Computed values

At the r²SCAN+rVV10 level, the reaction B-N + H2 → B-H + H-N of one molecule with one B-N bond in amorphous SiBCN with 8 at.% H (Si28B24N54C8H10 model) (at one 1.46 Å bond picked as typical, with the attacked B bonded to 2 N and 1 C, and the leaving N to 2 B and 1 Si at angles of 113° and 137° to the bond, in the product) (remark: the glass is a bond-switching model) shows a Bader charge of the attacked B of 2.01 e, a Bader charge of the leaving N of -1.94 e, a Bader charge of the molecule's attacking H of -0.64 e and a Bader charge of the transferred H of 0.43 e.
According to r²SCAN+rVV10, the reaction B-O + NH3 → B-NH2 + H-O of one molecule with one B-O bond in borosilicate glass with four B to 15 Si (modelled as Si30B8O72) (at one 1.36 Å bond picked for a low transition state, with the attacked B bonded to 3 O, and the leaving O to 1 B and 1 Si at an angle of 141° to the bond, at the transition state) (remark: the glass is a bond-switching model) has a Bader charge of the attacked B of 2.40 e, a Bader charge of the leaving O of -1.52 e, a Bader charge of the molecule's N of -1.53 e and a Bader charge of the transferred H of 0.58 e.